Simulation summary

In4PSb3 (space group Pmm2, orthorhombic)
functional: r2SCAN+rVV10
volumetric mass density: 5.52 g/cm3
decomposition energy ΔEd (compound minus competing phases): 25 meV atom⁻¹
E_coh per atom: 3.03 eV per atom

AsBBa3O3 (space group P63/mmc, hexagonal)
functional: r2SCAN+rVV10
volumetric mass density: 4.99 g/cm3
decomposition energy ΔEd (compound minus competing phases): -43 meV atom⁻¹
E_coh per atom: 5.63 eV per atom

zirconium nitride fluoride (space group Pmmn, orthorhombic)
functional: optB86b-vdW
volumetric mass density: 5.30 g/cm3
decomposition energy ΔEd (compound minus competing phases): 80 meV atom⁻¹

O5Sc2Zr (space group Pnma, orthorhombic)
functional: r2SCAN meta-GGA
volumetric mass density: 4.05 g/cm3
decomposition energy ΔEd (compound minus competing phases): 194 meV atom⁻¹
E_coh per atom: 7.11 eV per atom

C3NZr4 (space group R-3m, rhombohedral)
functional: r2SCAN meta-GGA
volumetric mass density: 6.70 g/cm3
decomposition energy ΔEd (compound minus competing phases): 7 meV atom⁻¹
E_coh per atom: 7.57 eV per atom
density of states at the Fermi level: 0.14 per eV per atom

HfMoO4 (space group Cmmm)
functional: r2SCAN meta-GGA
volumetric mass density: 7.78 g/cm3
decomposition energy ΔEd (compound minus competing phases): 128 meV atom⁻¹
E_coh per atom: 6.72 eV per atom

Hf5N6Ti (space group P-3m1, trigonal)
functional: r2SCAN meta-GGA
volumetric mass density: 12.44 g/cm3
decomposition energy ΔEd (compound minus competing phases): 134 meV atom⁻¹
E_coh per atom: 7.27 eV per atom
density of states at the Fermi level: 0.25 per eV per atom

Ba2GeTe2Se2 (space group P21/m)
functional: r2SCAN meta-GGA
volumetric mass density: 5.19 g/cm3
decomposition energy ΔEd (compound minus competing phases): -11 meV atom⁻¹
E_coh per atom: 3.96 eV per atom

trivanadium tetrasulfide (space group C2/m, monoclinic)
functional: r2SCAN+rVV10
volumetric mass density: 4.08 g/cm3
E_coh per atom: 5.20 eV per atom
density of states at the Fermi level: 0.069 per eV per atom

VAs (space group P63/mmc)
functional: r2SCAN+rVV10
volumetric mass density: 6.47 g/cm3
E_coh per atom: 4.67 eV per atom
density of states at the Fermi level: 0.31 per eV per atom
experiment: VAs (Pnma): density 6.28 g/cm³

Nd2Te (space group I4/mmm, tetragonal)
functional: r2SCAN+rVV10
volumetric mass density: 7.77 g/cm3
decomposition energy ΔEd (compound minus competing phases): -15 meV atom⁻¹
density of states at the Fermi level: 0.75 per eV per atom

CdO4Zn3 (space group P3m1, trigonal)
functional: r2SCAN meta-GGA
volumetric mass density: 6.02 g/cm3
decomposition energy ΔEd (compound minus competing phases): 55 meV atom⁻¹
E_coh per atom: 3.57 eV per atom